When Si at the Σ19 (116)[1-10] symmetric tilt grain boundary in bcc W (one solute atom per 0.62 nm²) is calculated with DFT (PBEsol) (remark: only its sign in r2SCAN was checked against measurements), the Rice-Wang change in work of separation per solute atom, solute left in its as-cleaved position (negative if embrittling) is -0.42 eV. When Mo at the coincidence interface of Cu(111) with bcc Ta(110) (one solute atom per 0.78 nm², matched at 14:10 surface cells, rotated by 10.2°, Ta strained by 3.1% and -2.7%) is calculated with RPBE (remark: the same calculation in r2SCAN missed its lab check; an idealized interface, with no sites tried inside the Ta; the conductor would break within itself first), the Rice-Wang change in cleavage work per impurity atom (negative when embrittling), impurity left on the Cu side of the cleaved interface is 1.05 eV.